Simulation summary

ordered Zr0.5Ti0.5O2 (I-4m2, No. 119), under biaxial strain of +2% in the (001) plane, other dimensions fixed / rigid-ion Morse (force field) / strain energy per atom: 15.79 meV/atom / direction-averaged in-plane stress σ_ip (positive for tension): 9.227 GPa
Sr2TiN2Br2 (I4/mmm) / SevenNet-0 (machine-learned potential) (remark: doubtful: it relaxed to a cell whose proportions differ from the given one's by over 8%) / K_0: 28 GPa
AgIn4 (I4/mmm, No. 139), keeping the CuIn4 lattice / r2SCAN / electronic DOS in a window of about ±0.2 eV centered on the Fermi energy: 0.394 states/eV per atom
MoRe (Pm-3m, No. 221), external pressure of 16 GPa / PBEsol / electronic DOS in a window of about ±0.2 eV centered on the Fermi energy: 0.873 states/eV per atom / average v_F: 6.700 10⁵ m/s
WVN2 (P63/mmc, No. 194), uniaxial strain ∥ [11-20]: +1.2% / MACE-MPA-0 (machine-learned potential) / strain energy per atom: 1.865 meV/atom / uniaxial stress (tension positive): 5.256 GPa
Bi3Te2S (P-3m1, No. 164) / PBE+rVV10L / computed E_g: 0.00 eV
rock-salt LaTe (Fm-3m) / AM05 (remark: without LO-TO splitting) / top zone-centre optical mode: 154 1/cm
ordered Sn0.5Ge0.5 (P63/mmc, No. 194), external pressure of 6 GPa / PBEsol / mean atomic volume: 21.5 Å3/atom